Calculated properties

water-solvated [MoO(OH)3(H2O)] complex, distorted trigonal bipyramidal, doublet | B3LYP-D4/C-PCM with no outer waters | bond length from Mo to oxo 1.694 Å | shortest bond length from Mo to hydroxide 1.934 Å | longest bond length from Mo to hydroxide 1.941 Å | bond length from Mo to water 2.186 Å